Computed values

monoclinic ZrO2 (P21/c), interstitial Zr, charge -1, spin 1/2, about C1 symmetry, nucleus: Zr with 7 O at 2.04 to 2.29 Å, 3.37 Å from the atom with the most spin by DD-PBE0 on HSE06 geometries (remark: not checked against measurements) → ⁹¹Zr quadrupole coupling constant C$_Q$ -28.3 MHz
ordered Hf$_{0.5}$Zr$_{0.5}$O$_2$ (Pc, monoclinic), La replacing Hf, polar orthorhombic phase, Hf and Zr in alternate (001) planes, charge 0, spin 1/2, about C1 symmetry, nucleus: Zr with 7 O at 2.03 to 2.27 Å, 2.27 Å from the atom with the most spin by r²SCAN on HSE06 geometries (remark: a lower, rearranged state exists; the defect's images may have set the spin's place) → ⁹¹Zr quadrupole coupling constant C$_Q$ -31.7 MHz, Voronoi spin population of the atom -0.005 electrons